Ta2Co3Cu intermetallic (space group R-3m); SG4; average volume per atom: 12.5 A^3/atom
LaPtSi (space group I41md); rev-vdW-DF2; average volume per atom: 22.0 A^3/atom